{"compound": "(111)/(010) interphase boundary between fcc iridium and FeB-structure TiSi", "system": "bottom-up sequence, lattice matching 15:3 (surface cells), largest strain 1.3%, in-plane rotation of close-packed rows 8° per successive crystal", "method": "DFT-r2SCAN", "remark": "this method missed its lab check; an idealized interface; it has moments that may be an artifact", "work of adhesion between the lower Ir and the upper TiSi [J/m²]": 4.58}